Computed values

MN12-SX gives SrMg2N2 [P-3m1] (+0.75% uniaxial strain along [1-100]) a calculated lowest direct bandgap of 3.069 eV.
DD-PBE0 gives Cs2AuH [R-3m] a calculated lowest direct bandgap of 3.516 eV.
B3LYP predicts that GaAl2P3 [Imm2] (+2% uniaxial strain along [100], other dimensions held) has a calculated lowest direct bandgap of 3.320 eV.
GLLB-SC gives Cd3ZnSe3Te [Cm] (-1.5% uniaxial strain along [100]) a calculated lowest direct bandgap of 1.149 eV.
rev-vdW-DF2 predicts that YAlSe3 [P3m1] has a calculated lowest direct bandgap of 0.957 eV.
evGW0@r2SCAN gives InAlN2 [R3m] (+1.6% biaxial strain in the (10-10) plane) a calculated lowest direct bandgap of 1.678 eV. When Al0.5In0.5N (alloy, wurtzite, P63mc) is measured, the optical gap is 2.56 eV (film, sputtered on sapphire, degenerate n-type 10^20-10^21 cm-3, Burstein-Moss shifted).
MS1 gives YCuSSe [P3m1] a calculated lowest direct bandgap of 1.735 eV.
HSE06 gives MgSnHg2S4 [Cm] (remark: doubtful) a calculated lowest direct bandgap of 1.294 eV.